DFT results

Within DFT (r2SCAN), IrGa in P63/mmc (remark: doubtful: the cell is unstable against strain in DFT) is found to have a C11 of 135.6 GPa, a C12 of 214.4 GPa, a C13 of 176.5 GPa, a C33 of 340.4 GPa and a C44 of 141.8 GPa.
Within HSE06+D3(BJ), AsBi2Se2 in C2/m, no. 12 (pressure: 2 GPa) is found to have a calculated band gap E_g of 0.28 eV.
Within DFT (r2SCAN), the Mn-Co-Ga compound MnCo3Ga2 in P-3m1, no. 164 (+1.2% strain applied along the [1-100] axis) is found to have a lattice constant a of 4.058 Å, a length of lattice vector c of 9.882 Å, a theoretical density of 8.827 g/cm^3, a mean nearest-neighbor separation of 2.431 Å, a minimum first-shell coordination distance d_min of Co of 2.404 Å and a longest Co–X distance (X = first-shell neighbor) of 2.881 Å.
In5Ga3Sb8 (indium gallium antimonide) in C2/m, no. 12 was studied in HISS, where its calculated band gap E_g equals 0.00 eV.
Li2Na2PRb2Sb in Pm, no. 6 was studied in PET-MAD-S 1.6+D3(BJ) (machine-learned potential), where its K_0 equals 17 GPa.
GdCr2Ge2 (gadolinium chromium germanide) in I4/mmm, no. 139 (in the NpCr2Ge2 lattice) was studied in hybrid DFT (HSE06), where its calculated band gap E_g equals 0.00 eV.
PPbTe2Y4 in Imma, no. 74 was studied in DFT (r2SCAN), where its electronic density of states near the Fermi level (within about 0.4 eV) equals 0.267 states/eV per atom, its G_Hill equals 41.97 GPa, its VRH-averaged elastic modulus E equals 104.0 GPa, its isotropic Poisson ratio (VRH) equals 0.238, its longitudinal wave speed c_L in a polycrystal equals 4.434 km/s and its polycrystalline transverse sound velocity equals 2.598 km/s.
Within r2SCAN+rVV10, Cl (chlorine) in Pbca, no. 61 (pressure: 6 GPa) (remark: doubtful) is found to have an electron effective mass m* of 0.87 m_e.